Q: What does r2SCAN+rVV10 give for anti-ThCr2Si2-type BiCe2O2 (#139)?
A: The magnetic moment is 0.00 μB per atom.

Task: estimate the revTPSS result for FeCoP (iron cobalt phosphide) (#62).
Answer: magnetic moment 0.67 μB per atom